Calculated properties

[r²SCAN+rVV10] NbAgK2S4 [Fddd]: electron density of states mass = 4.2 m_e, effective density of conduction states at 300 K = 2.2e+20 per cm³, distance to the next conduction band = 0.00 eV, hole mass = 1.6 m_e, hole density of states mass = 2.6 m_e, effective density of valence states at 300 K = 1.1e+20 per cm³
[r²SCAN+rVV10] OsSrNa2Cl8 [P2/m]: electron density of states mass = 14 m_e, effective density of conduction states at 300 K = 1.3e+21 per cm³, distance to the next conduction band of its spin = 0.01 eV, hole mass = 38 m_e, hole density of states mass = 13 m_e, effective density of valence states at 300 K = 1.2e+21 per cm³
[r²SCAN+rVV10] La2NIBr2 [C2/m]: electron density of states mass = 2.3 m_e, effective density of conduction states at 300 K = 8.8e+19 per cm³, distance to the next conduction band = 1.20 eV, hole mass = 2.5 m_e, hole density of states mass = 6.1 m_e, effective density of valence states at 300 K = 3.8e+20 per cm³
[r²SCAN] SnCa4S5 [I4]: electron density of states mass = 1.1 m_e, effective density of conduction states at 300 K = 2.7e+19 per cm³, distance to the next conduction band = 0.47 eV, hole mass = 0.35 m_e, hole density of states mass = 3.1 m_e, effective density of valence states at 300 K = 1.4e+20 per cm³
[r²SCAN+rVV10] C10H10N2O4 [P-1]: electron density of states mass = 4.8 m_e, effective density of conduction states at 300 K = 2.6e+20 per cm³, distance to the next conduction band = 0.24 eV, hole mass = 13 m_e, hole density of states mass = 9.3 m_e, effective density of valence states at 300 K = 7.2e+20 per cm³
[r²SCAN] RuCrTlO6 [P312]: electron density of states mass = 3.6 m_e, effective density of conduction states at 300 K = 1.7e+20 per cm³, distance to the next conduction band of its spin = 0.42 eV, hole mass = 2.0 m_e, hole density of states mass = 2.5 m_e, effective density of valence states at 300 K = 9.8e+19 per cm³
[r²SCAN+rVV10] BiPbFr [Imm2]: electron density of states mass = 1.4 m_e, effective density of conduction states at 300 K = 4.2e+19 per cm³, distance to the next conduction band = 0.24 eV, hole mass = 0.53 m_e, hole density of states mass = 2.8 m_e, effective density of valence states at 300 K = 1.2e+20 per cm³
[r²SCAN+rVV10] C16H16O2 [P21/c]: electron density of states mass = 6.1 m_e, effective density of conduction states at 300 K = 3.8e+20 per cm³, distance to the next conduction band = 0.00 eV, hole mass = 9.1 m_e, hole density of states mass = 8.0 m_e, effective density of valence states at 300 K = 5.6e+20 per cm³
[r²SCAN+rVV10] C10H17Br2N3 [P21]: electron density of states mass = 15 m_e, effective density of conduction states at 300 K = 1.5e+21 per cm³, distance to the next conduction band = 0.00 eV, hole mass = 6.1 m_e, hole density of states mass = 6.0 m_e, effective density of valence states at 300 K = 3.7e+20 per cm³
[r²SCAN] Cr2GaTlO8 [P-3m1]: electron density of states mass = 20 m_e, effective density of conduction states at 300 K = 2.2e+21 per cm³, distance to the next conduction band = 0.00 eV, hole mass = 2.6 m_e, hole density of states mass = 4.8 m_e, effective density of valence states at 300 K = 2.6e+20 per cm³
[r²SCAN] PuCu2Ba2S5 [C2/m]: electron density of states mass = 15 m_e, effective density of conduction states at 300 K = 1.4e+21 per cm³, distance to the next conduction band of its spin = 0.00 eV, hole mass = 1.5 m_e, hole density of states mass = 1.9 m_e, effective density of valence states at 300 K = 6.6e+19 per cm³
[r²SCAN+U] LaCo3Cr4O12 [Im-3]: electron density of states mass = 24 m_e, effective density of conduction states at 300 K = 3e+21 per cm³, distance to the next conduction band of its spin = 0.00 eV, hole mass = 3.0 m_e, hole density of states mass = 5.9 m_e, effective density of valence states at 300 K = 3.6e+20 per cm³
[r²SCAN] PbLi2K3F9 [P-3m1]: electron density of states mass = 1.3 m_e, effective density of conduction states at 300 K = 3.5e+19 per cm³, hole mass = 5.1 m_e, hole density of states mass = 10 m_e, effective density of valence states at 300 K = 8.3e+20 per cm³, distance to the next valence band = 0.00 eV
[r²SCAN+rVV10] Os2Cs4OCl10 [Pbca]: electron density of states mass = 20 m_e, effective density of conduction states at 300 K = 2.2e+21 per cm³, distance to the next conduction band = 0.00 eV, hole mass = 28 m_e, hole density of states mass = 9.8 m_e, effective density of valence states at 300 K = 7.7e+20 per cm³
[r²SCAN+rVV10] LaSrBr5 [P21/m]: electron density of states mass = 6.6 m_e, effective density of conduction states at 300 K = 4.3e+20 per cm³, distance to the next conduction band = 0.05 eV, hole mass = 3.4 m_e, hole density of states mass = 4.7 m_e, effective density of valence states at 300 K = 2.5e+20 per cm³
[r²SCAN+rVV10] Ba2CdO2Br2 [C2/m]: electron density of states mass = 0.42 m_e, effective density of conduction states at 300 K = 6.9e+18 per cm³, distance to the next conduction band = 1.33 eV, hole mass = 5.1 m_e, hole density of states mass = 12 m_e, effective density of valence states at 300 K = 1.1e+21 per cm³
[r²SCAN] MoO3 [P63/m]: electron density of states mass = 11 m_e, effective density of conduction states at 300 K = 9.7e+20 per cm³, distance to the next conduction band = 0.00 eV, hole mass = 9.0 m_e, hole density of states mass = 9.4 m_e, effective density of valence states at 300 K = 7.2e+20 per cm³
[r²SCAN] AlCa11P9 [Iba2]: electron density of states mass = 4.0 m_e, effective density of conduction states at 300 K = 2e+20 per cm³, distance to the next conduction band = 0.02 eV, hole mass = 0.57 m_e, hole density of states mass = 0.57 m_e, effective density of valence states at 300 K = 1.1e+19 per cm³
[r²SCAN+rVV10] C14H10N8S2 [P-1]: electron density of states mass = 7.2 m_e, effective density of conduction states at 300 K = 4.9e+20 per cm³, distance to the next conduction band = 0.12 eV, hole mass = 7.0 m_e, hole density of states mass = 6.1 m_e, effective density of valence states at 300 K = 3.8e+20 per cm³
[r²SCAN] Pt2Cs3O4 [Cmcm]: electron density of states mass = 15 m_e, effective density of conduction states at 300 K = 1.5e+21 per cm³, distance to the next conduction band of its spin = 0.00 eV, hole mass = 6.6 m_e, hole density of states mass = 6.4 m_e, effective density of valence states at 300 K = 4e+20 per cm³
[r²SCAN+rVV10] Sr6Si2NCl [Fm-3m]: electron density of states mass = 0.34 m_e, effective density of conduction states at 300 K = 4.9e+18 per cm³, distance to the next conduction band = 0.00 eV, hole mass = 0.11 m_e, hole density of states mass = 0.32 m_e, effective density of valence states at 300 K = 4.5e+18 per cm³
[r²SCAN] SrRuTeO6 [P312]: electron density of states mass = 22 m_e, effective density of conduction states at 300 K = 2.6e+21 per cm³, distance to the next conduction band of its spin = 0.10 eV, hole mass = 2.5 m_e, hole density of states mass = 4.9 m_e, effective density of valence states at 300 K = 2.7e+20 per cm³
[r²SCAN] PuLaSr2O6 [P21/c]: electron density of states mass = 34 m_e, effective density of conduction states at 300 K = 5e+21 per cm³, distance to the next conduction band of its spin = 0.00 eV, hole mass = 8.6 m_e, hole density of states mass = 7.2 m_e, effective density of valence states at 300 K = 4.8e+20 per cm³
[r²SCAN] K2NaGa3F12 [R-3m]: electron density of states mass = 0.57 m_e, effective density of conduction states at 300 K = 1.1e+19 per cm³, distance to the next conduction band = 3.51 eV, hole mass = 11 m_e, hole density of states mass = 21 m_e, effective density of valence states at 300 K = 2.3e+21 per cm³
[r²SCAN] La4CaSi3O13 [P63]: electron density of states mass = 2.6 m_e, effective density of conduction states at 300 K = 1.1e+20 per cm³, distance to the next conduction band = 0.04 eV, hole mass = 3.8 m_e, hole density of states mass = 5.6 m_e, effective density of valence states at 300 K = 3.3e+20 per cm³
[r²SCAN+U+rVV10] C4H20MnN2O10S2 [P-1]: electron density of states mass = 2.0 m_e, effective density of conduction states at 300 K = 7.3e+19 per cm³, distance to the next conduction band of its spin = 0.04 eV, hole density of states mass = 15 m_e, effective density of valence states at 300 K = 1.5e+21 per cm³, distance to the next valence band of its spin = 0.06 eV
[r²SCAN] ZrSr2Li2S5 [C2/m]: electron density of states mass = 0.87 m_e, effective density of conduction states at 300 K = 2e+19 per cm³, distance to the next conduction band = 1.49 eV, hole mass = 0.77 m_e, hole density of states mass = 1.1 m_e, effective density of valence states at 300 K = 3.1e+19 per cm³
[r²SCAN+rVV10] NF8B [Pbcm]: electron density of states mass = 3.8 m_e, effective density of conduction states at 300 K = 1.9e+20 per cm³, distance to the next conduction band = 0.03 eV, hole mass = 42 m_e, hole density of states mass = 28 m_e, effective density of valence states at 300 K = 3.7e+21 per cm³
[r²SCAN] SnHfCaSrO6 [F-43m]: electron density of states mass = 0.37 m_e, effective density of conduction states at 300 K = 5.6e+18 per cm³, distance to the next conduction band = 0.51 eV, hole mass = 2.0 m_e, hole density of states mass = 5.7 m_e, effective density of valence states at 300 K = 3.4e+20 per cm³
[r²SCAN] MoBi14O24 [P1]: electron density of states mass = 1.7 m_e, effective density of conduction states at 300 K = 5.6e+19 per cm³, distance to the next conduction band = 0.13 eV, hole mass = 6.0 m_e, hole density of states mass = 6.6 m_e, effective density of valence states at 300 K = 4.2e+20 per cm³
[r²SCAN+rVV10] BiBa2 [P4/nmm]: electron density of states mass = 0.41 m_e, effective density of conduction states at 300 K = 6.7e+18 per cm³, distance to the next conduction band of its spin = 0.00 eV, hole mass = 1.3 m_e, hole density of states mass = 4.1 m_e, effective density of valence states at 300 K = 2.1e+20 per cm³
[r²SCAN+rVV10] UBa2Na3Se6 [C2/m]: electron density of states mass = 11 m_e, effective density of conduction states at 300 K = 8.8e+20 per cm³, distance to the next conduction band of its spin = 0.00 eV, hole density of states mass = 22 m_e, effective density of valence states at 300 K = 2.6e+21 per cm³, distance to the next valence band of its spin = 0.02 eV